Calculated properties

| Formula | Symmetry | System | Theory | Remark | Result |
|---|---|---|---|---|---|
| rhombohedral BTO | - | Rh at the Ba position | G0W0@r2SCAN + r2SCAN relaxation energies | less sure for a partly filled d or f shell; a charge may not be stable; the host's gap is unsure; not converged with the cell's size; not checked against measurements | transition level ε(+1/0) measured from the VBM 2.54 eV |
| cubic Sc2O3 | Ia-3 | F on O's site, net spin 1 μB at charge 0 and 0 μB at charge -1 | r2SCAN meta-GGA | one charge would lose its carrier to a band; this method missed its lab check | acceptor ionization energy (0/−1) 4.56 eV; transition level ε(0/−1) measured down from the CBM -0.12 eV |
| tetragonal GaAlSb2 | P-4m2, no. 115 | Ru at the Ga position, alloy with ordered site occupancies | DD-RSH-CAM | spin-orbit coupling matters here, and is left out; less sure for a partly filled d or f shell; a charge may not be stable | transition level ε(−1/−2) measured from the VBM 0.97 eV; transition level ε(−1/−2) measured down from the CBM 0.20 eV |
| Zr-site Fe in free-standing 1T-ZrS2 single layer | - | - | dielectric-dependent range-separated hybrid r2SCAN | one charge is never the lowest in HSE06 (negative U); such values missed their lab check | transition level ε(+1/0) measured from the VBM 0.85 eV; donor ionization energy (+1/0) 2.01 eV; vacuum-aligned ε(+1/0) -6.65 eV; acceptor ionization energy (0/−1) 1.02 eV; transition level ε(0/−1) measured down from the CBM 1.84 eV; vacuum-aligned ε(0/-1) -6.49 eV |
| cubic InAl3P4 | P-43m, no. 215 | Si interstitial, alloy with ordered site occupancies | r2SCAN with HSE06 band edges | a lower state may be missing; a charge may not be stable; the host's gap may be too narrow | transition level ε(−1/−2) measured from the VBM 2.39 eV; transition level ε(−1/−2) measured down from the CBM 0.01 eV |
| interstitial Ti in a-SiCN:H with 21 at.% H | - | mean over the most stable site of each cell | PBEsol on r2SCAN geometries | not checked against measurements; the glass is a bond-switching model; the guest binds to a flaw of the glass in some cells | transition level ε(+2/0) measured from the VBM 0.69 eV |
| α-aluminum oxide | - | La at the Al position neighboring Zn at the Al position, ground-state configuration in each charge state | r2SCAN meta-GGA | not checked against measurements | acceptor ionization energy (0/−1) 1.09 eV; pressure dependence of the (0/-1) level above E_V, d(E_T − E_V)/dP 5 meV/GPa; pressure dependence of the (0/-1) level depth below E_C, d(E_C − E_T)/dP 44 meV/GPa |
| antiferroelectric PZO | - | N interstitial | HSE06 hybrid DFT | a lower state may be missing; the host's gap is unsure; this method missed its lab check | transition level ε(+3/0) measured from the VBM 1.40 eV; transition level ε(+3/0) measured down from the CBM 2.52 eV; acceptor ionization energy (0/−1) 1.72 eV; transition level ε(0/−1) measured down from the CBM 2.20 eV |
| cubic C (carbon) | Fd-3m, no. 227 | Al on a lattice site neighboring S on a lattice site, ground-state configuration in each charge state | r2SCAN meta-GGA | - | transition level ε(+1/0) measured from the VBM 3.40 eV; pressure dependence of the (+1/0) level above E_V, d(E_T − E_V)/dP 9 meV/GPa; pressure dependence of the (+1/0) level depth below E_C, d(E_C − E_T)/dP -4 meV/GPa |
| monoclinic ZrO2 | P21/c | F on O's site next to Sc on Zr's site, in its lowest form at each charge | DD-r2SCAN | not checked against measurements | transition level ε(+1/0) measured from the VBM 0.74 eV; pressure dependence of the (+1/0) level above E_V, d(E_T − E_V)/dP 2 meV/GPa; pressure dependence of the (+1/0) level depth below E_C, d(E_C − E_T)/dP -1 meV/GPa |
| cubic gallium(III) arsenide | - | Cu at the Ga position neighboring S at the As position, ground-state configuration in each charge state | HSE06 hybrid DFT | - | acceptor ionization energy (0/−1) 0.23 eV; pressure dependence of the (0/-1) level above E_V, d(E_T − E_V)/dP -4 meV/GPa; pressure dependence of the (0/-1) level depth below E_C, d(E_C − E_T)/dP 121 meV/GPa |
| HfZrO4 (HZO) | Pc, no. 7 | N at the O position neighboring Sc at the Hf position, ordered alloy, lowest-energy configuration for each charge state | DD-r2SCAN | its two charges lie on unlike sites or axes; not checked against measurements | transition level ε(+1/0) measured from the VBM 2.50 eV; pressure dependence of the (+1/0) level above E_V, d(E_T − E_V)/dP -2 meV/GPa; pressure dependence of the (+1/0) level depth below E_C, d(E_C − E_T)/dP 15 meV/GPa |